Simulation summary

We ran r2SCAN meta-GGA on V10Ru (C2/m) (-2% biaxial strain in the (001) plane) and found that its maximum distance from V to its first-shell neighbors is 2.670 Å and its lattice strain perpendicular to the (001) planes is 2.947 %.